DFT results

[r²SCAN] orthorhombic intermetallic Ti₄Nb₃Pd (Pmmm, orthorhombic), neutral Pd vacancy, 32-atom cell: density of states within about 0.4 eV of the Fermi level = 1.428 states/eV per atom
[LDA] SnSTe (P21/m): density of states within about 0.4 eV of the Fermi level = 0.307 states/eV per atom
[vdW-DF-cx] orthorhombic TiNb₃Si₂ (titanium niobium silicide) (Fmm2, orthorhombic): density of states within about 0.4 eV of the Fermi level = 0.704 states/eV per atom
[HSE] tetragonal intermetallic Ca₂La₂Ru (P4/mmm, tetragonal): density of states within about 0.4 eV of the Fermi level = 0.748 states/eV per atom